formula, space group, case, theory, remark, theoretical bandgap [eV]
CaAu2GeS4, "I222, no. 23", -, r²SCAN, -, 1.48
Mg3La3PdAu2, "P-62m, no. 189", -, r²SCAN, -, 0.00
Y2PdAs2, P63mc, "(11-20) surface, 4.2 Å film", HISS, -, 1.53
LaAgO(100), "P4/nmm, no. 129", slab thickness = 8.0 Å, HISS+SOC, doubtful: the gap is so narrow that the bands may be crossed or inverted, 0.10
RbTlI2(11-20), "R3m, no. 160", slab thickness = 7.4 Å, HSE, -, 3.48
Na3H2I, -, "(100) slab, about 9 Å thick, orientation given in the ordered crystal's axes, with potassium in place of the outermost sodium", HISS, -, 4.24
VRuRh4, "P2/m, no. 10", -, HSE, -, 0.00
MgPd2(001), "Pnma, no. 62", slab thickness = 8.1 Å, GGA-PBEsol, -, 0.00
Sc5Sb4S(100), "I4/mmm, no. 139", slab thickness = 6.0 Å, HSE, -, 0.00
K2Y2Si2SeS7, P1, -, GW (G₀W₀@r2SCAN), -, 4.38
Li4CuNBr2(100), "Immm, no. 71", slab thickness = 9.1 Å, r²SCAN, -, 0.00
Hf3B2, "P4/mbm, no. 127", -, HSE, -, 0.00